First-principles data

With HSE06, we obtain for ordered Ti0.5Zr0.5SnP (P4mm) a density of states within about 0.2 eV of the Fermi level of 0.381 states/eV per atom.

Calculations on CaLaCoCu (Amm2) (on the lattice of CaLaIrCu) with HSE06 yield a density of states within about 0.2 eV of the Fermi level of 0.611 states/eV per atom and a mean Fermi velocity of 3.800 10⁵ m/s.